Computed values

With CCSD(T)//ωB97X-D3(BJ), we obtain for the gas-phase dissociative ionization e⁻ + OF2 → OF⁺ + F + 2 e⁻ (remark: not checked against measurements) a thermochemical threshold energy at 0 K of 14.31 eV.
Calculations on the YClBr + Cl⁻ channel of DEA to gaseous YCl2Br with PBE0-D3(BJ)//ωB97X-D3(BJ) (remark: not checked against measurements) yield a thermochemical threshold energy at 0 K of 1.72 eV.
With CCSD(T)//ωB97X-D3(BJ), we obtain for the BHCl + Cl⁻ channel of DEA to gaseous BHCl2 (remark: not checked against measurements) a thermochemical threshold energy at 0 K of 1.65 eV.
With r2SCAN-D4//ωB97X-D3(BJ), we obtain for the gas-phase ion-pair formation e⁻ + ReO3(OMe) → ReO2(OMe)⁺ + O⁻ + e⁻ (remark: not checked against measurements) a thermochemical threshold energy at 0 K of 13.62 eV.
Calculations on the gas-phase DI process e⁻ + TiF3(NH2) → 2e⁻ + TiF3⁺ + NH2 with CCSD(T)//ωB97X-D3(BJ) (remark: not checked against measurements) yield a thermochemical threshold energy at 0 K of 13.02 eV.
Calculations on ion-pair dissociation of gaseous Cd(OH) into Cd⁺ and OH⁻ by electron impact with r2SCAN-D4//ωB97X-D3(BJ) (remark: not checked against measurements) yield a thermochemical threshold energy at 0 K of 8.74 eV.
Calculations on dissociative electron capture by gaseous GeClBr3 to give GeClBr2⁻ and atomic bromine with ωB97M-V//ωB97X-D3(BJ) (remark: not checked against measurements) yield a thermochemical threshold energy at 0 K of -0.86 eV.
With ωB97M-V//ωB97X-D3(BJ), we obtain for the gas-phase dissociative electron attachment e⁻ + SbH2(OMe) → SbH2⁻ + OCH3 (remark: not checked against measurements) a thermochemical threshold energy at 0 K of 1.34 eV.